Calculated properties

1. demicheleite-(I) (bismuth sulfide iodide): PBE+D3(BJ) static k value 36.4
2. In3GaTe2Se2 [P3m1]: PET-OMAD-S+D3(BJ) (machine-learned potential) formation energy -0.32 eV per atom
3. nickel monoxide (NiO), 2D sheet, biaxial strain ε∥ = +0.75%: CHGNet 0.3.0 (machine-learned potential) strain energy 0.884 meV atom⁻¹, average in-plane stress σ2D (+ tensile, − compressive) 0.322 N/m
4. AlNbO4 [P-4m2]: hybrid DFT (HSE06) calculated VBM–CBM gap 3.62 eV
5. rutile-type ZrO2 [P42/mnm]: DFT (PBEsol) total-energy difference E − E_P42/nmc 50.40 meV atom⁻¹
6. HfZr2TiO8 [Pm], ε_[100] = +2.4%, uniaxial: PBE+U calculated smallest direct gap 3.781 eV
7. WCo2Al [Fm-3m], AFM stacking of FM (111) layers: DFT (PBEsol) density of electronic states g(E) within roughly 0.4 eV on either side of the Fermi level 1.246 states/eV per atom, largest atomic spin magnetic moment 0.359 Bohr magnetons, E − E(FM start) 54.02 meV per Co atom
8. TiTaCo6 [P4/mmm], ε_[100] = -1.5%, uniaxial: EAM (force field) volume 12.5 Å³ per atom